Computed values

At the HSE06 hybrid DFT level, NaAgLi2Se2 (P-4m2) (remark: doubtful: it includes the strain energy of another functional's geometry) shows a NaLiSe–AgLiSe mixing energy (F-43m endmembers as reference) of 6.358 meV/atom.